Computed values

Ba2ZrTiO6 (space group P4mm) by WC → structural energy difference relative to the Fm-3m form 2.13 meV/atom